Calculated properties

compound	space group	functional	result
Li2EuTa2O7	I4/mmm, tetragonal	DFT (r2SCAN)	largest atomic moment 6.70 μB; magnetisation 0.00 T; size of the spin polarisation at Fermi level 0.0 %; lead of parallel spins over the best other order -4 meV per magnetic atom
CuCr2O4(SO4)2	P2_1/c, monoclinic	DFT (r2SCAN)	density 3.44 g/cm³; energy above competing phases 30 meV/atom; cohesive energy 4.49 eV/atom
Ba3TiO5	I4/mcm	DFT (r2SCAN)	volume 17.7 Å³/atom
NaBeN	Cmce	AFQMC on cohesion (with the RPA's size correction)	cohesive energy by AFQMC 3.89 eV per atom; share of the cohesive energy that comes from correlation 37 %
FePdOCl3	Cm	r2SCAN+U+rVV10	net magnetic moment 0.00 μB/atom
TaMoS	P4/nmm	DFT-PBE	volume 17.8 Å³/atom
Ni6Si2As	P-62m, hexagonal	DFT-PBE	density 7.74 g/cm³; energy above competing phases 25 meV/atom; cohesive energy 4.94 eV/atom; states at Fermi level 0.31 per eV per atom
LiSr2Mg2N3	P6_3/mmc, hexagonal	r2SCAN+rVV10	net magnetic moment 0.00 μB/atom